DFT results

r²SCAN+rVV10 run on AlMe2Cl adsorbed on TiN(111), with a full layer of F in the places of the next N, coverage 1.08 per nm², intact (remark: an idealized termination) finished: net Bader charge of the adsorbate = 0.06 e, adsorbate-induced work function change = 0.76 eV
r2SCAN meta-GGA run on Ga2O3 in C2/m, β-gallia-type structure, axes b < c < a, β = 104°, in hydrostatic tension (remark: past the peak, where the crystal may have given way; past the first instability in r2SCAN) finished: ΔV/V_0 at an average linear strain of 5% = 14.7 %
ωB97M-V//PBE0-D3(BJ) run on gas-phase reaction AlH2(OEt) → AlH + EtOH (remark: not checked against measurements) finished: reaction enthalpy at 298 K = 248.3 kJ/mol, free energy change ΔG for the reaction at 298 K, 1 bar = 210 kJ/mol, free energy change ΔG for the reaction at 500 K, 1 bar = 183 kJ/mol, free energy change ΔG for the reaction at 700 K, 1 bar = 156 kJ/mol
PBE0-D3(BJ)//ωB97X-D3(BJ) run on gaseous CuCl(NH2), name: amidochlorocopper (remark: not checked against measurements; the double hybrid and the other functionals disagree) finished: adiabatic ionization energy (AIE) including structural rearrangement of the cation = 9.26 eV, vertical first electron affinity = 2.37 eV, adiabatic electron affinity EA_ad = 2.49 eV, E(neutral) − E(anion) at the anion's equilibrium geometry = 2.88 eV
optB88-vdW on rev-vdW-DF2 geometries run on Au(111) (clean surface), ordered monolayer of the thiol C4H10S (R-SH → RS* + ½ H2, R = butyl) (remark: this kind of calculation missed its lab check; without the metal adatoms that real thiolates bind; without the herringbone reconstruction) finished: most stable coverage by energy per molecule (among 3.92, 4.58 and 5.49) = 4.58 molecules/nm²
r²SCAN+rVV10 run on α-Al2O3(0001) (hydroxylated, bridging OH: 15.3 nm⁻²), gain peak (mostly the O-H stretch of weakly hydrogen-bonded OH bonded to two Al) in the infrared difference spectrum (after less before, reacting groups only, field normal to the surface, 20 cm-1 line width) of the step O-H* + MoF6 → O-MoF5* + HF, cell area 1.4 nm² (remark: not checked against measurements; the product may have lower forms) finished: height-matched single-line IR intensity gained per simulation cell = 51 km/mol
DFT (PBEsol) run on otherwise H-covered Si(110), band of the torsion of SiH bonded to Si (mixed with the bend of H bonded to two Si; one mode per cell) at the reacting site after the step SiH3* → SiH* + H2(g) (at two bonded surface atoms (Si-SiH3 and Si-H)), 1.3 nm² cell (remark: not checked against measurements; the product may have lower forms; rough, from few k-points) finished: per-cell infrared absorption intensity summed over x and y in the surface plane = 16 km/mol
RPA@PBEsol//r²SCAN+rVV10 run on AlMe3 adsorbed on bare α-quartz SiO2(0001), closed by siloxane bridges, molecularly adsorbed at 0.70 per nm² (remark: not checked against measurements; counts from the monomer, though the vapour can be largely dimers) finished: E_ads (negative for stable adsorption) = -0.37 eV
harmonic transition-state theory on rev-vdW-DF2 run on adsorbed-state dissociation Cu(CH3CH(CH2)NC(CH3)NCH(CH3)CH3)* → Cu* + CH3CH(CH2)NC(CH3)NCH(CH3)CH3* on θ-CuAl2(001) terminated by Al (remark: this method missed its lab check on barriers; the surface itself rearranges; the saddle has no imaginary mode on a rigid slab) finished: log10 k_b (s⁻¹ per site, unit coverages) at 300 °C = 6.4
r2SCAN meta-GGA run on interstitial O in amorphous InGaZnO4, mean over sites, Fermi level at the conduction band minimum, against ½O2 (remark: a learned potential made the glass; not checked against measurements, and a related check on crystals missed) finished: E^f (q = 0) = 0.79 eV, E^f (q = -2) = -0.87 eV
r2SCAN meta-GGA run on ZrO2 in the tetragonal P42/nmc structure with Y replacing 6.25% of the cations, charge-balanced by vacancies on 1.56% of the O sites, coherent with the (001) plane of the polar phase at 0% biaxial strain, in its own most stable orientation, one SQS supercell (Zr30Y2O63) (remark: not checked against measurements) finished: calculated bandgap (counting any defect levels) = 4.52 eV
r²SCAN+rVV10 run on restructured bare (001) surface of monoclinic HfO2 following uptake of 0.9 HBr per nm², 1.05 nm² surface cell finished: number of back bonds broken in the simulation cell = 0.0